{"compound": "Mg₂ZrSnO₆", "space_group": "R3", "system": "neutral Mg vacancy (V_Mg) (site 2 of 2), 40-atom cell", "method": "EV93", "net spin moment of the cell [μB]": 2, "largest spin moment on one atom [μB]": 0.260}
{"compound": "K₂Ag₂TiSe₄", "space_group": "C222", "system": "Ba on the K site (Ba_K), 1 in 8", "method": "r2SCAN", "net spin moment of the cell [μB]": 1, "largest spin moment on one atom [μB]": 0.354}
{"compound": "(1 1 0) Ir₅CuAl₄ surface", "space_group": "P4/mmm", "system": "6.3 Å film", "method": "r2SCAN+rVV10", "remark": "doubtful: it includes the strain energy of another functional's geometry", "surface energy [J/m2]": 2.68}
{"compound": "RbCu₂Br₃", "space_group": "Cmcm", "system": "neutral Br vacancy (V_Br) (5-fold site), 24-atom cell", "method": "r2SCAN+D3(BJ)", "net spin moment of the cell [μB]": 1, "largest spin moment on one atom [μB]": 0.126}
{"compound": "HfZr3NbN5", "space_group": "I4mm", "system": "neutral Hf vacancy, 50-atom cell, from the pure elements", "method": "vdW-DF2", "remark": "doubtful: it includes the strain energy of another functional's geometry", "defect formation energy [eV]": 0.61}
{"compound": "WAlO4", "space_group": "Cmmm", "system": "Cd substituting for W, 1 in 4", "method": "SCAN+rVV10", "density of states within about 0.4 eV of the Fermi level [states/eV per atom]": 0.003}
{"compound": "(1 0 0) BaNi₂Si surface", "space_group": "Pmmn", "system": "10.0 Å film", "method": "PBEsol", "work function [eV]": 2.87}
{"compound": "Be2HgZn3S6", "space_group": "C2", "system": "(100) surface, 16.7 Å film", "method": "r2SCAN", "surface energy [J/m2]": 0.56}
{"compound": "chalcopyrite ZnSiP2", "space_group": "I-42d", "system": "Mg substituting for Si, 1 in 10", "method": "PBEsol", "substitution energy [eV]": 1.75}
{"compound": "HfZr₅TiN₇", "space_group": "Cm", "system": "P on the N site (P_N) (site 2 of 7), 1 in 21", "method": "r2SCAN+SOC", "density of states within about 0.4 eV of the Fermi level [states/eV per atom]": 0.343}
{"compound": "Cs2NaTiCl6", "space_group": "Fm-3m", "system": "(110) surface, 14.6 Å film", "method": "PBEsol", "work function [eV]": 3.89}
{"compound": "Cd₂HgSe₃", "space_group": "R3", "system": "neutral antisite Cd on the Hg sublattice (Cd_Hg) (site 2 of 2), 24-atom cell", "method": "r2SCAN", "mean outward shift of the defect site's first shell of neighbours [Å]": -0.019, "largest shift of a host atom [Å]": 0.022}